TaNb2Pt3 (space group P4/mmm)
functional: SG4
remark: without LO-TO splitting
maximum zone-center phonon frequency (no LO-TO splitting): 227 cm-1